We ran HSE06 hybrid DFT on an O atom (bonded to 1 O at 1.46 Å, 2 Hf at 2.10 to 2.29 Å and 1 Zr at 2.21 Å; 2.5 Å from the defect's centre; 2.1 Å into the orthorhombic Hf0.5Zr0.5O2 from the interface) at an O vacancy with added 2 F (charge +2; 0.3 Å into the orthorhombic Hf0.5Zr0.5O2 from the interface) in a stack of (100)-oriented orthorhombic Hf0.5Zr0.5O2 on amorphous SiO2 (remark: one small model of the interface; the alloy is an ordered stand-in; the defect has rebonded away from its first site) and found that its O IAO charge (ground state) is -0.41 e.
When an O atom (bonded to 3 Hf at 2.00 to 2.28 Å; 2.4 Å from the defect's centre; 4.5 Å into the amorphous HfO2 from the interface) at an O vacancy (charge +2; 3.7 Å into the amorphous HfO2 from the interface) in a stack of amorphous HfO2 on amorphous InGaZnO4 is calculated with HSE06 hybrid DFT (remark: one small model of the interface; includes a wider rearrangement of the stack), the O IAO charge (ground state) is -0.79 e.
We ran HSE06 hybrid DFT on an O atom (bonded to 1 H at 0.97 Å, 2 In at 2.30 to 2.32 Å and 1 Hf at 2.50 Å; bonded to the added H; 0.3 Å into the amorphous HfO2 from the interface) at interstitial H (charge +1; at the interface) in a stack of HfO2 on the In-terminated InP(001) surface (remark: one small model of the interface) and found that its O IAO charge (ground state) is -0.77 e.
We ran HSE06 hybrid DFT on an O atom (bonded to 3 Al at 1.77 to 1.84 Å; 3.1 Å from the defect's centre; 3.4 Å into the amorphous Al2O3 from the interface) at an O vacancy (charge 0; 1.2 Å into the amorphous Al2O3 from the interface) in a stack of amorphous Al2O3/amorphous InGa3Zn2O8 heterostructure (remark: one small model of the interface; includes a wider rearrangement of the stack; atoms move off their sites) and found that its O IAO charge (ground state) is -0.89 e.
When an O atom (bonded to 3 Si at 1.75 to 1.85 Å; 0.1 Å from the defect's centre; 0.3 Å into the amorphous Si4O5N2 from the interface) at an N vacancy (charge +1; 0.4 Å into the amorphous Si4O5N2 from the interface) in a stack of Si4O5N2/Si(001) interface is calculated with HSE06 hybrid DFT (remark: one small model of the interface; atoms move off their sites), the O IAO charge (ground state) is -0.83 e.
We ran HSE06 hybrid DFT on an O atom (bonded to 2 Si at 1.60 to 1.71 Å with an angle of 128°; 2.2 Å from the defect's centre; 4.1 Å into the amorphous SiO2 from the interface at the Si face (0001) of 4H-SiC) at interstitial H (charge -1; 2.1 Å into the amorphous SiO2 from the interface at the Si face (0001) of 4H-SiC) in a stack of nitrided SiO2 on the (0001) and (000-1) faces of 4H-SiC (remark: one small model of the interface) and found that its O IAO charge (ground state) is -0.93 e.
When an O atom (bonded to 1 H at 0.97 Å, 1 Ga at 1.99 Å, 1 Zn at 2.17 Å and 1 In at 2.20 Å; bonded to the added H; 3.2 Å into the amorphous InGaZnO4 from the interface) at Cu on Ga's site with added H (charge 0; spin moment 1 μB; 3.6 Å into the amorphous InGaZnO4 from the interface) in a stack of a-SiO2/a-InGaZnO4 stack (model 2) is calculated with HSE06 hybrid DFT (remark: one small model of the interface; a lower structure may be missing), the O IAO charge (ground state) is -0.79 e.
When an O atom (bonded to 1 H at 0.97 Å, 1 Ga at 1.91 Å and 1 Zn at 1.92 Å; bonded to the added H; 1.5 Å into the amorphous InGa3Zn2O8 from the interface) at Al on Ga's site with added H (charge +1; 1.4 Å into the amorphous InGa3Zn2O8 from the interface) in a stack of amorphous HfO2/amorphous InGa3Zn2O8 heterostructure is calculated with HSE06 hybrid DFT (remark: one small model of the interface), the O IAO charge (ground state) is -0.91 e.
When an O atom (bonded to 1 H at 1.02 Å and 1 N at 1.36 Å with an angle of 106°; bonded to the added H and N; 3.6 Å into the amorphous InGaZnO4 from the interface) at N on O's site with added H (charge +5; spin moment 1 μB; 3.7 Å into the amorphous InGaZnO4 from the interface) in a stack of amorphous Al2O3/amorphous InGaZnO4 heterostructure is calculated with HSE06 hybrid DFT (remark: one small model of the interface; includes a wider rearrangement of the stack; an unsure alignment; atoms move off their sites), the O IAO charge (ground state) is -0.41 e.
We ran HSE06 hybrid DFT on an O atom (bonded to 2 Si at 1.75 Å and 1 Hf at 2.19 Å; 4.4 Å from the defect's centre; 0.3 Å into the amorphous SiO2 from the interface) at an O vacancy (charge +2; 1.9 Å into the amorphous SiO2 from the interface) in a stack of amorphous SiO2 with a monoclinic HfO2(001) overlayer (remark: one small model of the interface; includes a wider rearrangement of the stack) and found that its O IAO charge (ground state) is -0.88 e.
When an added O atom (bonded to 1 H at 0.98 Å and 1 Si at 1.64 Å with an angle of 115°; 0.6 Å into the amorphous HfO2 from the interface) at a Si dangling bond (backed by two Si and one O) with added OH (charge 0; 0.4 Å into the amorphous HfO2 from the interface) in a stack of HfO2/Si(001) interface is calculated with HSE06 hybrid DFT (remark: one small model of the interface), the O IAO charge (ground state) is -0.83 e.
We ran HSE06 hybrid DFT on an O atom (bonded to 1 H at 0.99 Å and 3 Hf at 2.14 to 2.40 Å; bonded to the added H; 2.6 Å into the amorphous HfO2 from the interface) at interstitial H (charge +1; 1.8 Å into the amorphous HfO2 from the interface) in a stack of amorphous HfO2/amorphous InGaZn4O7 heterostructure (remark: one small model of the interface) and found that its O IAO charge (ground state) is -0.77 e.